Calculated properties

r2SCAN predicts that LiInRuH6 (space group #149) (remark: without LO-TO splitting) has a highest zone-center phonon of 1931 cm-1.
SCAN predicts that Sc2ZnO4 (space group #160) has a calculated band gap of 3.21 eV.